With RPBE on r2SCAN geometries, we obtain for Ag diffusion by exchange with a vacancy in RuSi (#221) (at a Ru lattice site with a paired Ru vacancy, rich limits bounded by the pure elements or by spontaneously forming vacancies, no competing compounds included) (remark: the same calculation in r2SCAN missed its lab check; may not be converged with the cell's size; an upper bound; diffusion in real samples may be far faster) a Q with thermal equilibrium vacancies (Ru-rich limit) of 4.19 eV and a Q with thermal equilibrium vacancies (Si-rich limit) of 3.72 eV.
Calculations on Ir diffusion by exchange with a vacancy in RhSi (#62) (solute Ir substituted for Si plus an Si vacancy as the starting pair, whose minimum-energy configuration has Ir on the Rh site, b < a < c, rich conditions bounded by the pure elements or by vacancies forming spontaneously, ignoring competing phases) with PBEsol on r2SCAN geometries (remark: the same calculation in r2SCAN missed its lab check; may not be converged with the cell's size; diffusion in real samples may be far faster) yield a Q with thermal equilibrium vacancies (Rh-rich limit) of 1.75 eV and a Q with thermal equilibrium vacancies (Si-rich limit) of 3.52 eV.
Calculations on Os diffusion by exchange with a vacancy in Ni₂Si (#62) (substitutional on the Ni site, paired with a Ni vacancy, b < a < c setting, chemical potentials limited by the elemental phases or spontaneous vacancy formation, competing compounds neglected) with RPBE on r2SCAN geometries (remark: the same calculation in r2SCAN missed its lab check; diffusion in real samples may be far faster) yield a Q with thermal equilibrium vacancies (Ni-rich limit) of 2.55 eV and a Q with thermal equilibrium vacancies (Si-rich limit) of 1.78 eV.
Calculations on Au diffusion by exchange with a vacancy in MoC (#187) (at a C lattice site with a paired C vacancy, rich limits bounded by the pure elements or by spontaneously forming vacancies, no competing compounds included) with RPBE on r2SCAN geometries (remark: the same calculation in r2SCAN missed its lab check; an upper bound; diffusion in real samples may be far faster) yield a Q with thermal equilibrium vacancies (Mo-rich limit) of 3.56 eV and a Q with thermal equilibrium vacancies (C-rich limit) of 3.93 eV.
With r2SCAN, we obtain for Zr diffusion by exchange with a vacancy in RuTi (#221) (at a Ti lattice site with a paired Ti vacancy, rich limits bounded by the pure elements or by spontaneously forming vacancies, no competing compounds included) (remark: this method missed its lab check; an upper bound; diffusion in real samples may be far faster) a Q with thermal equilibrium vacancies (Ru-rich limit) of 4.62 eV and a Q with thermal equilibrium vacancies (Ti-rich limit) of 6.31 eV.
With PBEsol on r2SCAN geometries, we obtain for Re diffusion by exchange with a vacancy in MoP (#187) (at a Mo lattice site with a paired Mo vacancy, rich limits bounded by the pure elements or by spontaneously forming vacancies, no competing compounds included) (remark: the same calculation in r2SCAN missed its lab check; diffusion in real samples may be far faster) a Q with thermal equilibrium vacancies (Mo-rich limit) of 6.40 eV and a Q with thermal equilibrium vacancies (P-rich limit) of 4.88 eV.
With r2SCAN, we obtain for Y migration by the vacancy mechanism in Ti3SiC2 (P63/mmc) (on Si's site, paired with a vacancy of Si) (remark: this method missed its lab check; diffusion in real samples may be far faster) an equilibrium-vacancy diffusion activation energy with μ_Si set to bulk Si of 3.14 eV.
Calculations on Zr diffusion by exchange with a vacancy in NiAl (#221) (from Zr_Ni plus V_Ni, ground-state pair has Zr moved to the Al sublattice, rich-limit chemical potentials from the elements or vanishing vacancy formation energy, competing compounds neglected) with PBEsol on r2SCAN geometries (remark: the same calculation in r2SCAN missed its lab check; an upper bound; diffusion in real samples may be far faster) yield a Q with thermal equilibrium vacancies (Ni-rich limit) of 3.40 eV and a Q with thermal equilibrium vacancies (Al-rich limit) of 2.28 eV.
With r2SCAN, we obtain for Rh diffusion by exchange with a vacancy in NbC (#225) (at a Nb lattice site with a paired Nb vacancy, rich limits bounded by the pure elements or by spontaneously forming vacancies, no competing compounds included) (remark: this method missed its lab check; diffusion in real samples may be far faster) a Q with thermal equilibrium vacancies (Nb-rich limit) of 7.15 eV and a Q with thermal equilibrium vacancies (C-rich limit) of 7.09 eV.
With r2SCAN, we obtain for Ta diffusion by exchange with a vacancy in RhAl (#221) (at a Rh lattice site with a paired Rh vacancy, rich limits bounded by the pure elements or by spontaneously forming vacancies, no competing compounds included) (remark: this method missed its lab check; an upper bound; diffusion in real samples may be far faster) a Q with thermal equilibrium vacancies (Rh-rich limit) of 5.31 eV and a Q with thermal equilibrium vacancies (Al-rich limit) of 3.53 eV.
With RPBE on r2SCAN geometries, we obtain for Ga diffusion by exchange with a vacancy in TiB₂ (#191) (at a Ti lattice site with a paired Ti vacancy, rich limits bounded by the pure elements or by spontaneously forming vacancies, no competing compounds included) (remark: the same calculation in r2SCAN missed its lab check; may not be converged with the cell's size; an upper bound; diffusion in real samples may be far faster) a Q with thermal equilibrium vacancies (Ti-rich limit) of 9.67 eV and a Q with thermal equilibrium vacancies (B-rich limit) of 6.56 eV.
Calculations on V_{Mo} migration in Mo₃Al (#223) (self-diffusion, μ limits set by elemental reference phases or by vacancy formation energy reaching zero, no competing compounds included) with PBEsol on r2SCAN geometries (remark: the same calculation in r2SCAN missed its lab check; an upper bound; diffusion in real samples may be far faster) yield a Q with thermal equilibrium vacancies (Mo-rich limit) of 6.84 eV and a Q with thermal equilibrium vacancies (Al-rich limit) of 6.52 eV.
Calculations on Zr diffusion by exchange with a vacancy in Ta₂N (#162) (at a Ta lattice site with a paired Ta vacancy, rich limits bounded by the pure elements or by spontaneously forming vacancies, no competing compounds included) with optB86b-vdW on r2SCAN geometries (remark: the same calculation in r2SCAN missed its lab check; diffusion in real samples may be far faster) yield a Q with thermal equilibrium vacancies (Ta-rich limit) of 6.18 eV and a Q with thermal equilibrium vacancies (N-rich limit) of 4.63 eV.
Calculations on Sc diffusion by exchange with a vacancy in CoSi₂ (#225) (from Sc_Co plus V_Co, ground-state pair has Sc moved to the Si sublattice, rich-limit chemical potentials from the elements or vanishing vacancy formation energy, competing compounds neglected) with PBEsol on r2SCAN geometries (remark: the same calculation in r2SCAN missed its lab check; diffusion in real samples may be far faster) yield a Q with thermal equilibrium vacancies (Co-rich limit) of 3.10 eV and a Q with thermal equilibrium vacancies (Si-rich limit) of 1.37 eV.
With RPBE on r2SCAN geometries, we obtain for Ge migration by the vacancy mechanism in WC (P-6m2) (on C's site, paired with a vacancy of C, rich limits set by the pure elements or spontaneous vacancies, ignoring other compounds) (remark: the same calculation in r2SCAN missed its lab check; diffusion in real samples may be far faster) a Q with thermal equilibrium vacancies (W-rich limit) of 5.28 eV and a Q with thermal equilibrium vacancies (C-rich limit) of 5.68 eV.
With RPBE on r2SCAN geometries, we obtain for Bi diffusion by exchange with a vacancy in W (#229) (replacing tungsten, with a tungsten-site vacancy as its partner) (remark: the same calculation in r2SCAN missed its lab check on differences between solutes) a diffusion activation energy at the equilibrium vacancy concentration of 4.32 eV and a Q at fixed vacancy concentration of 1.08 eV.